First-principles data

BaCu$_2$P$_4$ (space group Fddd, orthorhombic), r2SCAN structure, axes a < b < c
functional: HSE06 + Boltzmann transport with a constant mean free path
remark: the same calculation in r2SCAN missed its lab check; its Fermi surface is small, so slight doping could change this greatly
weak-field ordinary Hall coefficient at 295 K with the magnetic field along the a axis: -72.2 ×10⁻¹⁰ m³/C
ordinary R$_H$ (B ∥ b, B → 0, 295 K): 103 ×10⁻¹⁰ m³/C
R$_H$ (ordinary, B → 0, B ∥ c, T = 295 K, negative if electron-like): -29.0 ×10⁻¹⁰ m³/C
ordinary ⟨R$_H$⟩ (295 K, B → 0, orientation average): 0.635 ×10⁻¹⁰ m³/C

CH$_2$CCH$_2$(a) → CH$_2$CCH(a) + H(a) on IrAl(110)-Al/Ir
functional: optB88-vdW//rev-vdW-DF2
remark: not checked against measurements
energy change of the surface reaction, each species adsorbed on its own: -0.57 eV

vacancy-compensated Gd-doped Hf$_{0.5}$Zr$_{0.5}$O$_2$ (monoclinic, P21/c) with 6.25% Gd on cation sites and 1.56% vacancies on O sites, clamped to the polar phase's (001) plane at -3% biaxial strain, in its own lowest orientation, one quasi-random Hf15Zr15Gd2O63 cell
functional: r2SCAN+rVV10
density: 8.237 g/cc
effective polar-mode frequency: 365 1/cm

amorphous SiO2 with 4.1 OH per nm², reaction [C7H17NO2Si]H* + MoO2Cl2 → [C7H17NO2Si]MoO2Cl* + HCl at a full inhibitor layer of (3-aminopropyl)triethoxysilane (bound by APTES + H* → SiC7H18NO2* + C2H6O; 1.4 per nm²), less one molecule per cell,, 1.45 nm² cell, gas at 10 Pa
functional: transition-state theory on r2SCAN+rVV10
remark: not checked against measurements; one patch of a glass that a learned potential made; the slab has a lower form; with estimated vibrations
log10 of the site-normalized net reaction rate in s⁻¹ at 250 °C, with competing channels neglected: -1.1
log10 of the site-normalized net reaction rate in s⁻¹ at 400 °C, with competing channels neglected: -0.9
log10 of the site-normalized net reaction rate in s⁻¹ at 550 °C, with competing channels neglected: -0.7

Mo deposition on an Mo(110) substrate by thermal ALD with sequential exposures to MoI$_4$ and then SiH$_4$, doses: 10 Pa for 2 s then 100 Pa for 10 s, with 5 s purges
functional: a mean-field microkinetic model on r2SCAN+rVV10//rev-vdW-DF2 (worse than guessing on published processes)
remark: this model missed its lab check; self-limited growth, with solid Mo5Si3 favoured
net per-cycle Mo growth at 300 °C: 11 atoms/nm²

CH$_3$NCH$_2$(a) → CH$_3$NCH(a) + H(a) on CoAl(110)-Al/Co
functional: rev-vdW-DF2
remark: this method missed its lab check
intrinsic activation energy of the surface step, from the adsorbed reactant: 0.05 eV
E$_a$,app (from the gas-phase reactant): -1.96 eV

wurtzite GaN alloyed with Zn and Hf at 12.5% and 12.5% of the cation sites, respectively, stress-free, one quasi-random Ga36Zn6Hf6N48 cell, lowest unconstrained path found for polarization reversal in 48 formula units
functional: DFT-LDA
remark: not checked against measurements
ferroelectric switching barrier: 93.1 meV per formula unit

wurtzite gallium nitride, Na atom occupying a Ga lattice site, in the growth that favours it most, with chemical potentials relative to the elements of -0.15 eV for Na and -0.27 eV for Ga
functional: r2SCAN with HSE06 band edges + a polaron self-interaction correction
remark: not checked against measurements
E$_f$(q = -1, E$_F$ = E$_{VBM}$): 6.03 eV